Compound  Space group  System  Functional  E_f [eV]
ordered In0.75Al0.25P0.5As0.5  C2, #5  neutral P on the In site (site 2 of 2), 32-atom cell, μi = μi(pure element)  r2SCAN+D3(BJ)-ATM  2.7